First-principles data

DFT (r2SCAN) gives Co8Ir (I4/mmm) a shear modulus G of 104 GPa and an E-modulus of 268 GPa.
r2SCAN+rVV10 gives CuInTeS (Cc) a shear modulus G of 24 GPa and an E-modulus of 64 GPa.